First-principles data

SevenNet-0 (machine-learned potential) gives ordered Hf0.75Zr0.25N (P6_3/mmc, #194) a Voigt–Reuss–Hill shear modulus of 99.81 GPa, a VRH Young's modulus of 266.7 GPa, an elastic stiffness coefficient c11 of 391.1 GPa, an elastic stiffness coefficient c12 of 209.6 GPa, an elastic stiffness coefficient c13 of 213.3 GPa and an elastic stiffness coefficient c33 of 386.4 GPa.